[DFT-HSE06] Sc₄NiPt₃Sb₄ (space group P4̄3m): calculated band-gap energy = 0.5 eV
[DFT-PBEsol] RbNaAg₂Te₂ (space group P3̄m1): elastic stiffness c13 = 17.13 GPa, elastic stiffness c33 = 20.72 GPa, elastic stiffness c44 = 12.37 GPa, VRH Poisson's ratio = 0.272, polycrystalline longitudinal sound velocity = 2.899 km s⁻¹, S-wave velocity of the polycrystalline material = 1.621 km s⁻¹
[DFT-r2SCAN] PbSn3Te4 (space group Cmmm): a-axis lattice constant = 9.080 Å, b lattice parameter = 12.83 Å, lattice parameter c = 4.533 Å, crystal density = 6.752 g/cc, nearest-neighbor distance averaged over all atoms = 3.191 Å
[DFT-PBEsol] YAgAs (space group P-6m2): atomic volume = 21 Å3/atom
[DFT-r2SCAN] Be3Mg5S6Se2 (space group P3m1): lowest ω_opt(Γ) (< 0 if imaginary) = 28.91 1/cm
[DFT-PBEsol] CaMgZn (space group I4mm) (remark: without LO-TO splitting): highest phonon wavenumber at q = 0 (without LO–TO splitting) = 221 1/cm
[PET-OMat-S (machine-learned potential)] Re3Si4 (space group I4/mmm): formation energy from the elements = -0.3 eV atom⁻¹
[DFT (LDA)] Sc₂ZrMg (space group Pmmm): mean carrier speed at the Fermi energy = 2.243 10⁵ m/s
[DFT-HSE06] Hg₄CdSe₂Te₃ (space group Imm2), (010) plane strained biaxially by +1%: calculated band-gap energy = 0.0 eV
[SevenNet-0 (machine-learned potential)] CrAs₂ (chromium diarsenide) (space group Pnnm) (remark: not the ground state; doubtful: it relaxed to a cell whose proportions differ from the given one's by over 8%): lowest ω_opt(Γ) (< 0 if imaginary) = 55.08 1/cm
[DFT-HSE06] FeGa (space group Pm3̄m) (remark: without LO-TO splitting): highest phonon wavenumber at q = 0 (without LO–TO splitting) = 158 1/cm
[PBEsol+U] BaZnOSe (space group P6₃mc): mh* (harmonic average over directions) = 0.425 m₀
[MS-PBEl] TiSi2-type titanium digermanide, (100) plane strained biaxially by -2%: electronic density of states near the Fermi level (within about 0.2 eV) = 0.325 states/eV per atom, strain energy per atom = 12.80 meV atom⁻¹, avg. in-plane stress (+ = tension) = -6.688 GPa
[DFT-r2SCAN] Cs₂PbZn₂S₄ (space group C2/m): CBM effective mass = 0.50 m₀
[DFT-r2SCAN] CoPt2Pd2 (space group I4mm), on the lattice of CoPt2Ni2: magnetic moment per atom = 0.6 Bohr magnetons per atom
[PET-OMat-S (machine-learned potential)] half-Heusler TiPtGe, (001) plane strained biaxially by +1.6%: strain energy per atom = 4.663 meV atom⁻¹, avg. in-plane stress (+ = tension) = 2.639 GPa